LiNi2P2 (I4/mmm, No. 139) / r2SCAN / density of states at the Fermi level: 0.48 per eV per atom